With hybrid DFT (HSE06), we obtain for trigonal BaLaZn2Si2 in P-3m1 (remark: doubtful: it includes the strain energy of another functional's geometry) a formation energy of -0.56 eV/atom.